Calculated properties

With a mean-field microkinetic model on rev-vdW-DF2 (worse than guessing on published processes), we obtain for thermal ALD of copper on Cu(111) with [CuCl]3 as the precursor, followed by CH₃CH₂I and then H₂ (doses: 10 Pa for 2 s then 100 Pa for 10 s then 100 Pa for 10 s, with 5 s purges) (remark: this model missed its lab check; growth may be false or begin too cold, as the functionals may put it too far downhill) a low-temperature edge of the ALD window for temperatures scanned from 50 to 400 °C of 150 °C and an ALD window upper limit (scan range 50–400 °C) of 400 °C. Calculations on the Ru(cymene)(chd)/O₂ thermal ALD process for Ru on Ru(101̄5) (doses: 10 Pa for 2 s then 100 Pa for 10 s, with 5 s purges, chd: 1,3-cyclohexadiene, cymene: p-cymene) with a mean-field microkinetic model on r2SCAN+rVV10//rev-vdW-DF2 (worse than guessing on published processes) (remark: this model missed its lab check; every site acts as a step edge in the model; the precursor already loosens a ligand as it lands; the model has no sink for the precursor's carbon, so any that stays limits growth; saturation is unsure, as dense layers rebuild the surface) yield a low-temperature edge of the ALD window for temperatures scanned from 50 to 400 °C of 350 °C. Calculations on thermal atomic layer deposition of Ni on Ni(111) using NiCl₂, CH₃CH₂I and H₂, pulsed in that order (doses: 10 Pa for 2 s then 100 Pa for 10 s then 100 Pa for 10 s, with 5 s purges) with a mean-field microkinetic model on r2SCAN+rVV10//rev-vdW-DF2 (worse than guessing on published processes) (remark: this model missed its lab check; growth may be false or begin too cold, as the functionals may put it too far downhill) yield a low-temperature edge of the ALD window for temperatures scanned from 50 to 400 °C of 200 °C and an ALD window upper limit (scan range 50–400 °C) of 400 °C. With a mean-field microkinetic model on optB88-vdW//rev-vdW-DF2 (worse than guessing on published processes), we obtain for Ir-on-Ir(211) thermal ALD (CpIr(cod) → O₂ → H₂) (doses: 10 Pa for 2 s then 100 Pa for 10 s then 100 Pa for 10 s, with 5 s purges, cod: 1,5-cyclooctadiene) (remark: this model missed its lab check; every site acts as a step edge in the model; the precursor already loosens a ligand as it lands; the model has no sink for the precursor's carbon, so any that stays limits growth) a low-temperature edge of the ALD window for temperatures scanned from 50 to 400 °C of 175 °C.